DFT results

crystal  space group  method  result
CrHf2S4  C2/m  r2SCAN  Hf NQCC (absolute value) 617 MHz; highest pure quadrupole resonance frequency of hafnium 132 MHz
hexagonal Ni6ZnGe  P-6m2  r2SCAN  Ge NQCC (absolute value) 7.84 MHz; highest pure quadrupole resonance frequency of germanium 1.29 MHz